DFT results

crystal; space group; method; result
B19 MoPt; -; r2SCAN; "Mo 4d electron count per atom (filled states) 5.2; normalized first moment of the occupied Mo 4d projected density of states about EF -2.89 eV; Pt 5d electron count per atom (filled states) 8.8; normalized first moment of the occupied Pt 5d projected density of states about EF -4.50 eV"
Fe₂Rh₄GaAl; P4/mmm; r2SCAN; "Fe 3d electron count per atom (filled states) 6.4; normalized first moment of the occupied Fe 3d projected density of states about EF -4.39 eV; Rh 4d electron count per atom (filled states) 8.4; normalized first moment of the occupied Rh 4d projected density of states about EF -3.47 eV; Ga 4s electron count per atom (filled states) 1.2; normalized first moment of the occupied Ga 4s projected density of states about EF -8.01 eV"
KNa3Zr2Se6; C2/m; r2SCAN+rVV10; "K 3p electron count per atom (filled states) 6.0; mean energy of the filled potassium 3p states measured from the valence band edge -12.68 eV; Zr 4d electron count per atom (filled states) 2.6; Se 4p electron count per atom (filled states) 4.9; mean energy of the filled selenium 4p states measured from the valence band edge -1.77 eV"
K₂MnTiS₄; Fddd; r2SCAN+rVV10; "K 3p electron count per atom (filled states) 6.0; mean energy of the filled potassium 3p states measured from the valence band edge -13.93 eV; Mn 3d electron count per atom (filled states) 5.3; mean energy of the filled manganese 3d states measured from the valence band edge -2.77 eV; Ti 3d electron count per atom (filled states) 2.7; S 3p electron count per atom (filled states) 4.9"
Na₂InAcI₆; R3; r2SCAN+rVV10; "In 5s electron count per atom (filled states) 2.0; mean energy of the filled indium 5s states measured from the valence band edge -2.51 eV; In 5p electron count per atom (filled states) 0.9; Ac 6d electron count per atom (filled states) 1.7; Ac 5f electron count per atom (filled states) 0.5; mean energy of the filled actinium 5f states measured from the valence band edge -2.41 eV"
Ba₂Ag₄Au₃In; P4̄m2; r2SCAN; "In 5s electron count per atom (filled states) 1.6; normalized first moment of the occupied In 5s projected density of states about EF -5.22 eV; In 5p electron count per atom (filled states) 2.4; normalized first moment of the occupied In 5p projected density of states about EF -2.60 eV"
Hf₉In₂Ga; P4/mmm; r2SCAN; "Ga 4s electron count per atom (filled states) 1.1; normalized first moment of the occupied Ga 4s projected density of states about EF -7.03 eV; Ga 4p electron count per atom (filled states) 2.5; normalized first moment of the occupied Ga 4p projected density of states about EF -2.74 eV"
Rb₂CaHgBr₆; P2₁/c; r2SCAN+rVV10; "Rb 4p electron count per atom (filled states) 6.0; mean energy of the filled rubidium 4p states measured from the valence band edge -8.92 eV; Hg 5d electron count per atom (filled states) 10; mean energy of the filled mercury 5d states measured from the valence band edge -5.30 eV; Br 4p electron count per atom (filled states) 5.7; mean energy of the filled bromine 4p states measured from the valence band edge -1.03 eV"
Y3Rh2Al9; Immm; r2SCAN; "Y 4d electron count per atom (filled states) 2.2; normalized first moment of the occupied Y 4d projected density of states about EF -2.28 eV; Rh 4d electron count per atom (filled states) 8.4; normalized first moment of the occupied Rh 4d projected density of states about EF -2.83 eV; Al 3p electron count per atom (filled states) 2.2; normalized first moment of the occupied Al 3p projected density of states about EF -3.15 eV"
CsKSeS; P3m1; r2SCAN+rVV10; "Cs 5p electron count per atom (filled states) 6.0; mean energy of the filled cesium 5p states measured from the valence band edge -8.28 eV; K 3p electron count per atom (filled states) 6.0; mean energy of the filled potassium 3p states measured from the valence band edge -13.42 eV; Se 4p electron count per atom (filled states) 4.8; mean energy of the filled selenium 4p states measured from the valence band edge -1.62 eV"
CuAu3Ga2; Pmmn; r2SCAN; "Cu 3d electron count per atom (filled states) 9.8; normalized first moment of the occupied Cu 3d projected density of states about EF -2.53 eV; Au 5d electron count per atom (filled states) 9.6; normalized first moment of the occupied Au 5d projected density of states about EF -5.04 eV; Ga 4s electron count per atom (filled states) 1.3; normalized first moment of the occupied Ga 4s projected density of states about EF -6.48 eV"
CsCe₂Br₆; P3̄1m; r2SCAN+U; "Br 4p electron count per atom (filled states) 5.5; mean energy of the filled bromine 4p states measured from the valence band edge -5.30 eV"
C10H12ClNO; P-1; r2SCAN+rVV10; "C 2p electron count per atom (filled states) 2.8; mean energy of the filled carbon 2p states measured from the valence band edge -4.80 eV; H 1s electron count per atom (filled states) 0.7; mean energy of the filled hydrogen 1s states measured from the valence band edge -5.44 eV; O 2p electron count per atom (filled states) 4.7; mean energy of the filled oxygen 2p states measured from the valence band edge -3.61 eV"
Rb₂In₄O₇; P3̄1m; r2SCAN; "O 2p electron count per atom (filled states) 5.0; mean energy of the filled oxygen 2p states measured from the valence band edge -1.41 eV"
SrMgB₁₂; P4/mmm; r2SCAN; "B 2p electron count per atom (filled states) 2.6; mean energy of the filled boron 2p states measured from the valence band edge -4.61 eV"
Sr₃LaMn₂Ti₂O₁₂; R3̄m; r2SCAN+U; "Ti 3d electron count per atom (filled states) 1.9; mean energy of the filled titanium 3d states measured from the valence band edge -4.45 eV; O 2p electron count per atom (filled states) 5.0; mean energy of the filled oxygen 2p states measured from the valence band edge -3.40 eV"
PaSBr₃; C2/m; r2SCAN+rVV10; "Pa 6d electron count per atom (filled states) 2.6; Pa 5f electron count per atom (filled states) 1.7; mean energy of the filled protactinium 5f states measured from the valence band edge -1.19 eV; S 3p electron count per atom (filled states) 4.2; mean energy of the filled sulfur 3p states measured from the valence band edge -1.33 eV; Br 4p electron count per atom (filled states) 5.1"
Mn₅CrO₈; C2/m; r2SCAN+U; "Mn 3d electron count per atom (filled states) 5.0; mean energy of the filled manganese 3d states measured from the valence band edge -3.29 eV; Cr 3d electron count per atom (filled states) 4.1; mean energy of the filled chromium 3d states measured from the valence band edge -2.39 eV; O 2p electron count per atom (filled states) 5.1; mean energy of the filled oxygen 2p states measured from the valence band edge -3.94 eV"
La6OsPt2Cl3; C2/m; r2SCAN+rVV10; "La 5d electron count per atom (filled states) 2.0; normalized first moment of the occupied La 5d projected density of states about EF -2.50 eV; La 4f electron count per atom (filled states) 0.2; normalized first moment of the occupied La 4f projected density of states about EF -2.59 eV; Os 5d electron count per atom (filled states) 7.0; normalized first moment of the occupied Os 5d projected density of states about EF -2.33 eV"
Mg6NiRh5; Immm; r2SCAN; "Ni 3d electron count per atom (filled states) 9.1; normalized first moment of the occupied Ni 3d projected density of states about EF -1.18 eV; Rh 4d electron count per atom (filled states) 8.9; normalized first moment of the occupied Rh 4d projected density of states about EF -1.80 eV"
MnCu₄Sn; F4̄3m; r2SCAN; "Mn 3d electron count per atom (filled states) 5.5; normalized first moment of the occupied Mn 3d projected density of states about EF -3.60 eV; Cu 3d electron count per atom (filled states) 9.8; normalized first moment of the occupied Cu 3d projected density of states about EF -3.22 eV; Sn 5s electron count per atom (filled states) 1.5; normalized first moment of the occupied Sn 5s projected density of states about EF -7.98 eV"
LaCoS3; Pnma; r2SCAN; "La 5d electron count per atom (filled states) 1.8; La 4f electron count per atom (filled states) 0.2; mean energy of the filled lanthanum 4f states measured from the valence band edge -2.50 eV; Co 3d electron count per atom (filled states) 7.6; mean energy of the filled cobalt 3d states measured from the valence band edge -2.15 eV; S 3p electron count per atom (filled states) 4.5"
Ti₃Ni₄P₄; Immm; r2SCAN; "Ti 3d electron count per atom (filled states) 3.0; normalized first moment of the occupied Ti 3d projected density of states about EF -2.55 eV; Ni 3d electron count per atom (filled states) 8.9; normalized first moment of the occupied Ni 3d projected density of states about EF -2.78 eV; P 3p electron count per atom (filled states) 3.9; normalized first moment of the occupied P 3p projected density of states about EF -5.29 eV"
Fe2RhCl8; Cm; r2SCAN+U+rVV10; "Fe 3d electron count per atom (filled states) 6.0; mean energy of the filled iron 3d states measured from the valence band edge -5.08 eV; Rh 4d electron count per atom (filled states) 7.6; mean energy of the filled rhodium 4d states measured from the valence band edge -2.63 eV; Cl 3p electron count per atom (filled states) 5.4; mean energy of the filled chlorine 3p states measured from the valence band edge -3.06 eV"